DFT results

HfZr$_{3}$Ti$_{2}$N$_{6}$ (Amm2, No. 38), point defect O$_\text{N}$ (site 5 of 6), 8.33% O; DFT (PBE); DOS near E$_{F}$ (about ±0.4 eV) 0.387 states/eV per atom